DFT results

Within r2SCAN+rVV10, a surface Si atom (bonded to 3 Co and 2 Si, and to Cl of the adsorbate; level with the adsorbate-free surface's top heavy atom) beside reacted InCl3 (split into Cl2In (on Co and Si) and Cl (on Co and Si)) on (111)-oriented CoSi2 with a bare surface ending in the atomic planes Si, Co, Si (coverage 0.91 × 10¹⁴ cm⁻²) (remark: other products may be lower) is found to have a Si-Co bond length (min) of 2.25 Å, a largest bonded Si–Co distance of 2.28 Å, a min. Si-Si bond distance of 2.53 Å, a Si-Si bond length (max) of 2.55 Å and a surface–adsorbate Si–Cl bond length of 2.21 Å.